Ba3Pd4Ga4 in I-43m / r2SCAN meta-GGA (remark: metallic, and in good metals electrons carry most of the heat) / bulk/shear modulus ratio 2.89 / longitudinal sound velocity 3.70 km/s / speed of sound (transverse waves) 1.80 km/s / mean sound speed 2.02 km/s / TD 210 K / minimal lattice thermal conductivity (k_min) 0.49 W m-1 K-1